We ran HSE06 hybrid DFT on Mg5CaAs4 (#164) and found that its theoretical smallest valence-to-conduction band gap at the same k-point is 2.004 eV.
We ran HSE06 hybrid DFT on Zr3N2 (#166) (lattice parameters set to Ti3N2 values) and found that its mean density of states in a window of roughly ±0.2 eV centred on EF is 0.239 states/eV per atom.
When CaS2O6 (R3) is calculated with HSE06+D3(BJ), the lowest Γ-point phonon frequency excluding acoustic modes (imaginary reported as negative) is 97.70 cm^-1.
When Al2RhV5 (#115) is calculated with HISS, the mean density of states in a window of roughly ±0.2 eV centred on EF is 0.184 states/eV per atom.